Calculated properties

(101) surface of α-cristobalite SiO2 with a single-silanol density of 4.9 nm⁻², Mn atom (in HMnO; bonded to O, and to 2 O of the surface) of the adsorbed product of the step O-Mn(EtCp)* + H2O → O-Mn(OH)* + EtCpH (earlier: Mn(EtCp)2 binds at O-H and loses EtCp as EtCpH), surface coverage 0.61 nm⁻² by PBEsol ΔSCF on r2SCAN+rVV10 geometries (remark: not checked against measurements; the product may have lower forms; less sure, as electrons probably drifted into a level that the hole pulls down; about the mean of a spin-split line; less sure for a transition metal in a compound) → core-level Mn 2p3/2 binding-energy shift (relative to Mn bonded to 8 C in gaseous Mn(MeCp)(CO)3) 1.43 eV